Simulation summary

Formula	Case	Theory	Remark	Result
PF₃ adlayer on the Ni/Si-terminated NiSi(010) surface (b < a < c)	1.16 nm² cell	harmonic free energies on r2SCAN+rVV10//rev-vdW-DF2	not checked against measurements; rough, and ignores reactions	equilibrium coverage (300 °C, under 10 Pa of PF3) 0.0 per nm²; equilibrium coverage (400 °C, under 10 Pa of PF3) 0.0 per nm²
an adlayer of PF3 on Ru(0001)	1.02 nm² cell	harmonic free energies on rev-vdW-DF2	rough, and ignores reactions	equilibrium coverage (200 °C, under 10 Pa of PF3) 3.9 per nm²; equilibrium coverage (300 °C, under 10 Pa of PF3) 3.9 per nm²; equilibrium coverage (400 °C, under 10 Pa of PF3) 3.9 per nm²
CO-covered Si-terminated Mo₅Si₃(110)	1.01 nm² cell	harmonic free energies on RPBE//rev-vdW-DF2	not checked against measurements; rough, and ignores reactions	equilibrium coverage (200 °C, under 10 Pa of CO) 1.0 per nm²; equilibrium coverage (300 °C, under 10 Pa of CO) 0.0 per nm²; equilibrium coverage (400 °C, under 10 Pa of CO) 0.0 per nm²
NO overlayer on ScSi(010) (mixed Sc/Si termination, c < a < b)	1.16 nm² cell	harmonic free energies on r2SCAN+rVV10//rev-vdW-DF2	not checked against measurements; rough, and ignores reactions; a lower bound, as no denser layer was counted	equilibrium coverage (200 °C, under 10 Pa of NO) 8.6 per nm²; equilibrium coverage (300 °C, under 10 Pa of NO) 8.6 per nm²; equilibrium coverage (400 °C, under 10 Pa of NO) 8.6 per nm²